Simulation summary

According to DFT (PBEsol), orthorhombic TiMoN2 [Pmm2, orthorhombic] (-1% (100) biaxial strain) has a ΔE vs. the undeformed cell of 4.829 meV per atom and an average in-plane stress (tensile positive) of -7.916 GPa.

At the PET-OMat-S+D3(BJ) (machine-learned potential) level, trigonal ordered MoS0.25Se1.75 [P3m1, trigonal] (-0.5% (0001) biaxial strain) shows a ΔE vs. the undeformed cell of 0.619 meV per atom and an average in-plane stress (tensile positive) of -1.060 GPa.